At the r2SCAN level, trigonal MgZn2O3 in P3m1, No. 156 shows a lattice constant a of 3.228 Å and a lattice constant c of 7.876 Å.

At the r²SCAN+D3(BJ) level, a sheet of monoclinic Bi5SbTe9 in Cm, No. 8 (number of layers: 1) shows an ionization potential of 5.42 eV.

According to PET-MAD-S 1.6 (machine-learned potential), hexagonal MgAl3B8 in P6/mmm, No. 191 has an elastic constant C44 of 56.42 GPa and a Poisson's ratio (Hill average) of 0.212.

At the r2SCAN level, the (11-20) surface of InGaPSb in P3m1 (4.3 Å film) (remark: doubtful: it includes the strain energy of another functional's geometry) shows a surface energy of 0.26 J/m².

According to PBEsol, monoclinic ordered Sn1.5Si5.5C in Cm, No. 8 has a volume of 19.3 Å³ per atom.

According to HSE06, a sheet of SiSSe in P3m1 (1 layer) (remark: doubtful) has an ionization potential of 6.40 eV.

According to PBEsol, monoclinic Co2Ag2Si3Ge in Pm, No. 6 has a mean distance from Si to its 2 nearest neighbours of 2.273 Å and a mean distance from Ge to its 2 nearest neighbours of 2.346 Å.

At the Stillinger-Weber (force field) level, rhombohedral ordered ZnS0.5Te0.5 in R3m, No. 160 shows a volume of 24.3 Å³ per atom.